Simulation summary

r2SCAN+rVV10 predicts that monoclinic CsRb(SH)₂ in Pm has a conduction-band effective mass of 0.43 m₀.